Simulation summary

We ran DFT-HSE06 on a Si vacancy near the interface of pseudomorphic Si0.75Ge0.25 on Si(001) (4.8 Å into the Si0.75Ge0.25 from interface 1, at a site bonded to 4 Si) (remark: one site in one model) and found that its net spin moment (charge state 0) is 0.00 μB and its shortest distance across the vacancy, Si-Si (charge state 0) is 2.85 Å. When HfSb (space group Cmcm) (r2SCAN-relaxed structure, a < b < c) is calculated with r2SCAN with spin–orbit coupling, the ballistic conductance per area (across the (111) plane) is 0.267 ×10¹⁵ S/m².